Calculations on C on O's site next to Ta on Hf's site in monoclinic HfO2 [P21/c] (charge 0, spin 1/2, on the O site with 4 Hf at a mean 2.20 Å, about C1 symmetry, nucleus: Hf with 6 O at 2.03 to 2.29 Å and 1 C at 2.25 Å, 2.25 Å from the atom with the most spin) with HSE06 (remark: hardly checked against measurements for such a metal; this charge is never the stable one; the isotropic part lacks core polarization) yield a ¹⁷⁷Hf A-tensor eigenvalue of smallest magnitude of 27.3 MHz, a ¹⁷⁷Hf A-tensor eigenvalue of intermediate magnitude of 29.3 MHz and a largest-magnitude principal value of the ¹⁷⁷Hf hyperfine tensor of 43.0 MHz.